| Formula | Symmetry | Theory | Remark | net magnetic moment μ [μB per atom] |
|---|---|---|---|---|
| Ba3NaNd3O20Si6 | #40 | r2SCAN meta-GGA | 4f moments left out | 0.0 |
| Ca5MgN8O2Zn8 | #166 | r2SCAN meta-GGA | - | 0.0 |
| HfPRu | #129 | r2SCAN meta-GGA | - | 0.0 |
| Ga2LiMg | #136 | r2SCAN meta-GGA | - | 0.0 |
| Br4O2Os2Tl | #65 | r²SCAN+rVV10 | - | 0.0 |
| Ge5Mn4O20Ti3 | #2 | r²SCAN+U | - | 0.0 |
| AlBP2 | #122 | r2SCAN meta-GGA | - | 0.0 |
| RhSbSe | #61 | r2SCAN meta-GGA | - | 0.0 |
| B4N2O3 | #1 | r²SCAN+rVV10 | - | 0.0 |
| Nb12Sn3Bi | Fm-3 | r2SCAN meta-GGA | - | 0.0 |
| Mg3Sb2 | #12 | r2SCAN meta-GGA | - | 0.0 |
| PtSeSn | #29 | r2SCAN meta-GGA | - | 0.0 |
| AlPtSi | #216 | r2SCAN meta-GGA | - | 0.0 |
| Ga12O19Zn | #148 | r2SCAN meta-GGA | - | 0.0 |
| KBa2SnBiH2(CN2) | #156 | r²SCAN+rVV10 | - | 0.0 |
| Ni2Si2Y | #139 | r2SCAN meta-GGA | - | 0.0 |